We ran HSE on TaOCl2 (P6/mmm) and found that its calculated minimum direct band gap is 1.53 eV.